α-cristobalite SiO2(101) with 4.9 single silanols per nm², band of the O-H stretch of weakly hydrogen-bonded OH bonded to Si (the lower in wavenumber of 2 such; one mode per cell) at the reacting site before the step O-Hf(C5H5)2Cl* + H2O → O-Hf(C5H5)2(OH)* + HCl (earlier: HfCp2Cl2 binds at O-H and loses Cl as HCl), 1.6 nm² cell
functional: rev-vdW-DF2
mean internuclear distance r of the bonds taking part in the stretch: 0.979 Å